Calculated properties

We ran PBEsol ΔSCF on r²SCAN+rVV10 geometries on a surface W atom (bonded to 10 W, and to 2 F of the adsorbate; 0.1 Å above the adsorbate-free surface's top heavy atom) beside reacted NF3 (split into N (on W) and 3 × F (on W)) on bare W(110) (coverage 0.88 per nm²) (remark: its lab check passed, but had no case like this; other products may be lower) and found that its E_B(W 4f7/2) (E_F = 0, calibrated to one experimental line) is 31.63 eV and its binding energy offset of the tungsten 4f7/2 photoemission peak from the substrate's own peak is 0.24 eV.

When a W atom (bonded to 10 W at 2.64 to 3.26 Å and 2 Hf at 3.27 to 3.60 Å; in the electrode's outer plane) in a stack of monoclinic HfO2(010) between W(110) electrodes is calculated with r²SCAN ΔSCF (remark: atoms' shifts narrowly missed their lab check; one small model of the interface), the E_B(W 4f7/2) relative to E_F, calibrated to one measured peak is 31.02 eV and the relative W 4f binding energy (mean line inside the electrode set to zero) is -0.01 eV.